Calculated properties

## ordered Hf0.5Zr0.5O2 (Pc), yttrium-aluminum pair (Y_Zr–Al_Hf), polar orthorhombic phase, Hf and Zr in alternate (001) planes, charge -1, spin 1/2, about C1 symmetry, nucleus: Y with 7 O at 2.13 to 2.45 Å, part of the defect, 2.45 Å from the atom with the most spin
r2SCAN on HSE06 geometries results
remark: this charge is never the stable one
net spin within the atom's Voronoi cell: -0.003 electrons

## zinc oxide, iridium-on-zinc substitution, in its lowest form at each charge
HSE06 hybrid DFT results
remark: not checked against measurements
charge-state transition level (3+/2+) referenced to the VBM: 0.70 eV
d(E_T − E_V)/dp, +3/+2 level: -40 meV/GPa
pressure coefficient of the (+3/+2) transition level relative to the conduction band, as depth below the CBM: 56 meV/GPa

## amorphous In-Zn mixed oxide with a molar In-to-Zn ratio of 1:5, O atom (bonded to 4 Zn; 2.66 Å from the defect) at interstitial H (charge -1; as a hydroxyl; nearest metals Zn at 2.4 Å, Zn at 2.4 Å, Zn at 2.5 Å, Zn at 2.6 Å and Zn at 2.6 Å)
HSE06 on r2SCAN geometries results
remark: such values missed their lab check; a learned potential made the glass; it may ionize in a larger cell; metals trap two of the electrons, and in HSE06 such forms are almost never as stable as charge +1; includes a lasting rearrangement of the glass
¹⁷O quadrupolar coupling constant C_Q: -1.73 MHz

## additional B atom in a-WN, in one cell, at the most stable site, with nearby atoms W 2.05, W 2.13, W 2.29, W 2.30, W 2.38, W 2.52 Å away, without zero-point energy
PBEsol on rescaled r2SCAN geometries results
remark: not checked against measurements; a most stable site has a host atom moved to another place, and a lower one may have been missed; a learned potential made the glass
solution energy at the most stable site per atom, relative to α-rhombohedral B: -0.22 eV

## SiMe2(NMe2)2 adsorbed on bare Pd(111), coverage 0.95 per nm², intact
vdW-DF2 results
remark: the same calculation in r2SCAN+rVV10 missed its lab check
adsorption energy (negative if bound): -1.00 eV

## gaseous Rh(acac)Cl2, acac: acetylacetonate
ωB97M-V//ωB97X-D3(BJ) results
energy of the singlet state with respect to the triplet state: 1.0 kJ mol⁻¹

## non-crystalline In2O3, O atom (bonded to 3 In; 3.37 Å from the defect) at interstitial H (charge -1; as a hydroxyl; nearest metals In at 2.6 Å, In at 2.7 Å, In at 2.7 Å, In at 2.7 Å and In at 2.9 Å)
r2SCAN meta-GGA results
remark: such values missed their lab check; a learned potential made the glass; it may ionize in a larger cell; metals trap two of the electrons, and in HSE06 such forms are almost never as stable as charge +1
¹⁷O quadrupolar coupling constant C_Q: 5.49 MHz
EFG asymmetry parameter η: 0.33

## bilayer of HfSSe (S-Hf-Se from the bottom) in AbC AcB stacking, sites lettered from the bottom, anions in capitals
rev-vdW-DF2 results
remark: not checked against measurements
energy of the valence band top measured from the vacuum level above: -5.868 eV
conduction band edge with respect to the vacuum level above the slab: -5.233 eV

## SiH4 adsorbed on Ru/Si-terminated CsCl-type RuSi(110) precovered with 2.1 tmm per nm², 0.97 nm² cell, tmm: trimethylenemethane
optB88-vdW//rev-vdW-DF2 results
remark: the same calculation in rev-vdW-DF2 missed its lab check on clean surfaces; it may split as it lands
adsorption energy E_ads (negative = bound): -1.46 eV

## homogeneous gas-phase protolytic reaction between IrH(CO)4 and HI producing IrI(CO)4 and H2
PBE0-D3(BJ) on a saddle from the learned potential OrbMol-v2 results
remark: not checked against measurements; DFT didn't confirm this saddle
saddle-point electronic energy on the singlet PES relative to the reactant asymptote: 126.6 kJ mol⁻¹

## pristine (100) facet of Cu, ordered monolayer of the alcohol C8H18O (R-OH → RO* + ½ H2, R = octyl), 3.94 molecules per nm², 1 per cell
BEEF-vdW on rev-vdW-DF2 geometries results
remark: this kind of calculation missed its lab check; such changes were mostly too negative
change in work function after coating (Δφ): -1.38 eV

## Pt(111), with a quarter layer of O in fcc hollows (2×2), O atom (in C9H9O3Ru; bonded to C; O-C 1.17 Å; one of 2 alike) of the adsorbed product of the step Ru(dmbd)(CO)3 → C9H9O3Ru* + H* (Ru(dmbd)(CO)3 dissociates at a C-H bond of one of the diene's methyls; dmbd = 2,3-dimethylbutadiene), coverage 0.94 per nm²
PBEsol ΔSCF on r2SCAN+rVV10 geometries results
remark: not checked against measurements; the program warned about the relaxation's electronic state; the product may have lower forms
shift in oxygen 1s binding energy, after addition of the substrate's work function before adsorption, from that of oxygen bonded to carbon in Ru(dmbd)(CO)3 vapour: -2.25 eV

## O interstitial in amorphous In-Ga-O (In:Ga = 1:5), charge -1, with O bonded to Ga at 1.86 Å, Ga at 1.90 Å, In at 2.47 Å
r2SCAN meta-GGA results
remark: a learned potential made the glass
Bader charge q_Bader of that O: -1.15 e

## wurtzite AlN (P63mc), Hg on Al's site, charge +1, spin 1, about Cs symmetry, nucleus: Al with 4 N at 1.87 to 1.90 Å, 3.84 Å from the atom with the most spin, mean of 2 alike
PBEsol on HSE06 geometries results
remark: the isotropic part lacks core polarization
²⁷Al isotropic hyperfine coupling constant: -2.24 MHz
²⁷Al dipolar hyperfine coupling b (A_∥ = a_iso + 2b): 0.66 MHz

## a-InGaZnO (In:Ga:Zn = 1:3:6), O atom (bonded to 1 Ga and 2 Zn at 1.81 to 1.94 Å), defect-free, quenched sample 5
r2SCAN meta-GGA results
remark: such values missed their lab check; a learned potential made the glass
¹⁷O quadrupolar coupling constant C_Q: 5.42 MHz
EFG asymmetry parameter η: 0.22

## β-gallium oxide (C2/m), zinc-nitrogen pair (Zn_Ga–N_O), charge +2, at a 4-fold site of Ga and a 3-fold site of O, C1 symmetry, atom: the defect's N, with 1 O and 1 Zn as neighbours
r2SCAN meta-GGA results
single-atom spring constant k_max along the stiffest direction with all other atoms clamped: 49.9 eV/Å²
second-largest eigenvalue of the single-atom Hessian (all other atoms frozen): 7.55 eV/Å²
on-site IFC (softest axis, other atoms fixed): 3.27 eV/Å²

## dicobalt hexacarbonyl tert-butylacetylene adsorbed on Ir(111), with a quarter layer of O in fcc hollows (2×2), coverage 0.98 per nm², intact
r2SCAN+rVV10 results
remark: not checked against measurements; at best metastable, as a reacted form is lower in r2SCAN+rVV10
adsorption energy (negative if bound): -1.90 eV

## P-3m1 HfS2 doped with 3.1×10^20 cm^-3 N on S sites (1.04% substitution), bulk layered crystal, periodic array of neutral dopants, at the undoped r2SCAN+rVV10 lattice, no spin-orbit coupling
r2SCAN on r2SCAN+rVV10 geometries results
remark: the same calculation in HSE06 missed its lab check
Drude optical mass parallel to c for the rigid valence bands of the undoped host with the same number of holes: 0.353 m0
conductivity effective mass perpendicular to c for the undoped host with rigid bands at the same hole concentration: 2.38 m0

## amorphous SiOCN with 11 at.% H (Si40O40N18C10H14 model), reaction Si-N + H2S → Si-SH + H-N of one molecule with one Si-N bond, at one 1.81 Å bond picked as typical, with the attacked Si bonded to 2 O and 2 N, and the leaving N to 3 Si at angles of 106° and 127° to the bond
rev-vdW-DF2 on r2SCAN+rVV10 geometries results
remark: the same calculation in r2SCAN+rVV10 missed its lab check on reaction energies; the glass is a bond-switching model
ΔE_rxn (vs. free molecule + empty glass, negative = favourable): 1.27 eV

## (110) surface of diamond covered with hydrogen except at the reaction site, reaction NH3(g) → NH2* + H* (dissociative adsorption) at two bonded surface atoms (bare C and bare C), 1.07 nm² cell
RPBE//r2SCAN+rVV10 results
remark: not checked against measurements
energy of adsorption before reaction, with negative values for bound states: 0.01 eV
energy of the product relative to the separated reactants: -1.17 eV

## chlorine-terminated Si0.5Ge0.5 (100) in the 2×1 reconstruction with singly capped dimer atoms, one impact of a neutral 35 eV Ar atom, incident along the normal, aimed at a point 0.1 Å from the highest atom, which is Cl, on a line that passes 0.10 Å from Cl 2.0 Å above the top and 0.75 Å from Ge at the top, slab at 0 K, at the moment of the greatest force on the projectile
RPBE on r2SCAN geometries results
remark: not checked against measurements; one trajectory, not a mean
relative potential energy (reference: substrate at rest, projectile far from the surface): 18.88 eV

## YPtGe2 (Immm), r2SCAN structure, axes a < b < c
r2SCAN + Boltzmann transport with a constant mean free path results
remark: this method missed its lab check; so anisotropic that a polycrystal's value can lie far from the mean
weak-field ordinary Hall coefficient at 295 K with the magnetic field along the a axis: 1.74 ×10⁻¹⁰ m³/C
initial slope dρ_H/dB of the ordinary Hall resistivity for B ∥ b at 295 K (negative if electron-like): 2.37 ×10⁻¹⁰ m³/C
initial slope dρ_H/dB of the ordinary Hall resistivity at 295 K for B ∥ c (negative if electron-like): 7.36 ×10⁻¹⁰ m³/C
ordinary R_H at 295 K (low-field limit, directional average, negative if electron-like): 3.82 ×10⁻¹⁰ m³/C

## one F atom replacing one O atom in a-InGaZnO4, at an O site originally bonded to Ga at 1.84 Å, Zn at 1.96 Å, In at 2.19 Å
DD-PBE0 results
remark: a learned potential made the glass; not checked against measurements; one site in one model
Fermi level, counted upwards from the conduction band minimum, at which the ion takes two electrons and parts into a neutral O vacancy and a distant ion (charge +1): 0.42 eV

## bare, unpassivated (-111) surface of the monoclinic polymorph of HfO2, surface Hf atom (bonded to 6 O, and to O of the adsorbate; 1.4 Å below the adsorbate-free surface's top heavy atom; one of 2 alike) beside the adsorbed product of the step CCTBA → CO* + C11H10Co2O5* (CCTBA dissociates at its Co-C bond), coverage 0.76 per nm²
r2SCAN+rVV10 results
remark: the product may have lower forms
shortest Hf–O bond length: 2.07 Å
longest Hf–O bond length: 2.13 Å
surface–adsorbate Hf–O bond length: 2.39 Å